First-principles data

[PBEsol] SrAu₅ in No. 216: bulk modulus = 115 GPa